DFT results

* (10-14) InP3 surface in R-3m, #166: RPBE γ_surf 0.24 J/m^2